Calculated properties

At the r2SCAN level, W at the (11-21)[1-100] symmetric tilt grain boundary of hcp Ru (one impurity atom per 0.84 nm²) (remark: this method missed its lab check) shows a min E_seg vs. substitutional solute in bulk Ru (E_seg < 0: segregation favored) of -0.17 eV.